Simulation summary

crystal  symmetry  functional  shear elastic modulus [GPa]  tensile modulus [GPa]
Ga3Mo4Se10S  P321, #150  r2SCAN+rVV10  18  47
ZrAuIn  F-43m, #216  DFT (r2SCAN)  56  145
SrSc4O6  C2/m, #12  DFT (r2SCAN)  94  238
Nb2V4O9  P-3c1, #165  r2SCAN+U  62  167
SiAs4S4  I-4  r2SCAN+rVV10  12  30
KMoO3  Pm-3m  r2SCAN+rVV10  133  330
MgV3O6  P1, #1  r2SCAN+U  63  158
ZnPt2Te2  R-3m, #166  r2SCAN+rVV10  35  92
YTe2  P4/nmm, #129  DFT (r2SCAN)  26  69
VS2  I-4m2, #119  DFT (r2SCAN)  27  68
Rb4SnO4  P-421c  DFT (r2SCAN)  7.1  19.5
NiAlGe  F-43m  DFT (r2SCAN)  57  151
Sb4O5F2  P21/c, #14  r2SCAN+D4  13  33
LiBaAgSiTe4  I-4, #82  DFT (r2SCAN)  13  35
NbWO5  P4/n  r2SCAN+U  37  83
Ge5Si7As2  P3m1  r2SCAN+D4  40  96